Simulation summary

Within PET-OMat-S (machine-learned potential), Ag1 Al1 Cu1 Pt1 [F-43m, no. 216] (remark: doubtful: the cell is unstable against strain in DFT) is found to have an elastic constant C11 of 115.1 GPa, an elastic constant C12 of 158.0 GPa and an elastic constant C44 of 44.87 GPa.

Within PET-OMat-S (machine-learned potential), Ga3AlN2P2 [Pm] is found to have a shear modulus (Hill average) of 64.97 GPa, a Young's modulus (Hill average) of 161.0 GPa, a Poisson's ratio (Hill average) of 0.239, a Vickers hardness (empirical estimate) of 9.810 GPa, a longitudinal speed of sound in a polycrystal of 6.630 km/s and a transverse speed of sound in a polycrystal of 3.882 km/s.

Within PBEsol, Ge1 Ni3 Pd2 Si3 [Amm2, no. 38] (+1.2% [010]/[100] shear strain) is found to have an energy relative to the unstrained cell of 0.358 meV/atom and a shear stress of 0.721 GPa.

Within LDA, Heusler MnCo2Si [Fm-3m] (+2% biaxial strain in the (111) plane) (remark: doubtful: the average over energy may be far from the value at the Fermi level itself, and can even change the other way) is found to have a density of states within about 0.2 eV of the Fermi level of 0.349 states/eV per atom, a mean Fermi velocity of 4.592 10⁵ m/s and a spin polarisation near the Fermi level of 70.36 %.

Within LDA, As3 Ga2 K2 [P2_1/c, no. 14] is found to have a mean electron effective mass of 0.13 electron masses.

ZrNbSiGe [Pmmm] was studied in PBEsol, where its density of states within about 0.2 eV of the Fermi level equals 0.560 states/eV per atom and its mean Fermi velocity equals 5.357 10⁵ m/s.

Al4W2Mo3 [P-3m1] was studied in EAM (force field), where its lowest optical phonon at the zone centre (negative if imaginary) equals 90.08 cm⁻¹.

Y2Zn2Tl [P4/mbm] was studied in HSE06 (remark: doubtful), where its density of states within about 0.2 eV of the Fermi level equals 0.487 states/eV per atom.

Within r2SCAN+SOC, Mg2 Pt9 Ru1 [P4/mmm, no. 123] is found to have a density of states within about 0.4 eV of the Fermi level of 0.890 states/eV per atom.

In2 S1 Te2 [P2/m, no. 10] was studied in rev-vdW-DF2, where its volume equals 28.1 Å³ per atom.

Al4 B1 P5 [R3m, no. 160] was studied in vdW-DF2, where its hole mass (harmonic mean over directions) equals 0.323 m_e.

Mg1 Zn1 Zr1 [P4/nmm, no. 129] was studied in HSE06, where its density of states within about 0.2 eV of the Fermi level equals 0.484 states/eV per atom.

Within HSE06, Ag7 In3 [C2/m, no. 12] is found to have a theoretical band gap of 0.00 eV.

Ag1 Ba1 P1 Sr1 [F-43m, no. 216] was studied in AM05, where its lowest optical phonon at the zone centre (negative if imaginary) equals 91.05 cm⁻¹.

SrNi2Ga2 [I4/mmm] was studied in PBEsol, where its lowest optical phonon at the zone centre (negative if imaginary) equals 74.30 cm⁻¹.

B2 O6 Sn1 V1 [R-3, no. 148] (ε_[0001] = -1.6%, uniaxial) was studied in HSE06, where its largest spin moment on one atom equals 0.999 μB, its energy relative to the unstrained cell equals 0.914 meV/atom and its uniaxial stress, positive in tension equals -1.418 GPa.